Simulation summary

We ran r2SCAN+rVV10 on cubic AuZn(110) grown on rhombohedral Bi₂Te₃(0001), coincidence cell 2 (remark: this method failed a lab check: work of separation) and found that its work of separation per unit area is 0.473 J m-2. We ran r2SCAN+rVV10 on body-centered cubic Ag₃PO₄(100) grown on cubic Si(100) and found that its work of separation per unit area is 2.59 J m-2, its shortest nearest-neighbor distance across the interface is 1.69 Å and its interface dipole Δ is 0.0895 eV.